Computed values

compound & symmetry & theory & offset of the lowest direct gap above the band gap calculated with DD-RSH-CAM [eV] \\
\hline
Ba$_2$WO$_5$ & No. 36 & DD-RSH-CAM with spin-orbit coupling & 0.02 \\